Task: estimate the rMS-RPBEl result for the point defect C_N (site 2 of 4) in tetragonal Al1 N7 Sc6 (I4/mmm, no. 139) (dopant: C, 7.14%).
Answer: calculated ε(lowest unoccupied) − ε(highest occupied) 0.000 eV

Q: What does vdW-DF3-opt2 give for the point defect Cu_Si in beta-molybdenum disilicide (substituted fraction x = 1/18)?
A: The calculated ε(lowest unoccupied) − ε(highest occupied) is 0.000 eV.

Task: estimate the mBEEF result for the point defect Sn_Si in C40 tungsten disilicide (dopant: Sn, 5.56%).
Answer: calculated ε(lowest unoccupied) − ε(highest occupied) 0.000 eV

Task: estimate the HSE06+D3(BJ) result for the point defect As_Te (site 3 of 7) in trigonal Bi3 Sb3 Se2 Te7 (P3m1, no. 156) (substituted fraction x = 1/21).
Answer: calculated ε(lowest unoccupied) − ε(highest occupied) 0.000 eV

Task: estimate the DFT-PBEsol result for the point defect P_S (site 3 of 5) in rhombohedral Mg1 Pb2 S5 Sn2 (R3m, no. 160) (substituted fraction x = 1/15).
Answer: calculated ε(lowest unoccupied) − ε(highest occupied) 0.000 eV

Task: estimate the DFT-PBEsol result for the neutral point defect Va_Br in orthorhombic Br1 O4 Rb1 (Pnma, no. 62) (48-atom host supercell).
Answer: calculated ε(lowest unoccupied) − ε(highest occupied) 0.341 eV

Q: What does DFT-HSE06 give for Mg substituting for Zn in BaZnPb (P63/mmc) (1 in 8)?
A: The calculated ε(lowest unoccupied) − ε(highest occupied) is 0.000 eV.

Task: estimate the DFT-r2SCAN result for the point defect Co_Si (site 3 of 4) in rhombohedral Ge1 Si1 (R3, no. 146) (substituted fraction x = 1/24).
Answer: calculated ε(lowest unoccupied) − ε(highest occupied) 0.000 eV